Crystal, Space group, System, Theory, Electron affinity [eV]
rhombohedral Mn₃La₁₁C₁₈(0001) surface, R3̄, "outermost layer La, subsurface La₉Mn₃C₁₈, from the bulk band edges", hybrid DFT (HSE06), 2.55
tetragonal CdBaSbF(100) surface, P4/nmm, "outermost layer CdBaSbF, subsurface CdBaSbF, from the bulk band edges", r²SCAN+rVV10, 2.91
cubic Sn₂Ag₃Ge₃P₆(211) surface, I4̄3m, "outermost layer Ag, subsurface 2 Sn, from the bulk band edges", hybrid DFT (HSE06), 4.64
orthorhombic CsNaMoO₄·2H₂O(001) surface, P2₁2₁2₁, "outermost layer O, subsurface O and H, from the bulk band edges", hybrid DFT (HSE06), 1.90
BaGa4O7, P63/m, "(10-11) surface, ending in half a plane of O over Ba (out of BaO2), 2 O (out of BaO2), Ga, Ga, O, half a plane of O and Ga, from the bulk band edges", DFT (r2SCAN), 3.04
Ni2Te3O8, C2/c, "(110) surface, ending in O over Ni, from the bulk band edges", r²SCAN+U, 2.82
tetragonal PdSrF₄(112) surface, I4/mcm, "outermost layer F, subsurface 2 F, from the bulk band edges", hybrid DFT (HSE06), 4.43
rhombohedral InZnPS(112̄0) surface, R3m, "outermost layer InZnPS, subsurface InZnPS, from the bulk band edges", hybrid DFT (HSE06), 3.97
NiSi64, P-43m, "(100) surface, ending in 8 Si over 8 Si, 8 Si, 8 Si, 8 Si, 8 Si and NiSi8, from the bulk band edges", DFT (r2SCAN), 4.94
orthorhombic NpCuKS₃(010) surface, Cmcm, "outermost layer K, subsurface 2 S, from the bulk band edges", DFT (r2SCAN), 2.06
monoclinic AgRhS₂O₈(001) surface, C2/m, "outermost layer half a plane of Ag, subsurface O, from the bulk band edges", DFT (r2SCAN), 3.96
triclinic C₁₀H₁₀N₈Ni(110) surface, P1̄, "outermost layer H, subsurface half a plane of C₆H₄N₆, C, HN, C, H, Ni, H, N, CHN, H, CH, C₃HN₂, C₃HN₂, CH, H, CHN, N, H, Ni, H, C, HN, C, H, C₆H₄N₆, H, C and N, from the bulk band edges", r²SCAN+rVV10, 3.28